Calculations on YScGeO₅ (C2/c, no. 15) with r2SCAN meta-GGA yield an average distance from Y to its 7 nearest neighbors of 2.444 angstrom.

With r2SCAN meta-GGA, we obtain for YLuO₄ (C2/m, no. 12) an average distance from Y to its 7 nearest neighbors of 2.320 angstrom and an average distance from Lu to its 7 nearest neighbors of 2.285 angstrom.

With GGA-PBEsol, we obtain for La₂NdYPd₄ (Cm, no. 8) an average distance from Y to its 7 nearest neighbors of 3.009 angstrom and an average distance from Nd to its 7 nearest neighbors of 3.040 angstrom.